We ran HSE06 hybrid DFT on monoclinic InGaN₂ (Cm) (remark: doubtful: it includes the strain energy of another functional's geometry) and found that its energy of mixing from InN and GaN in the P63mc structure is 23.63 meV/atom.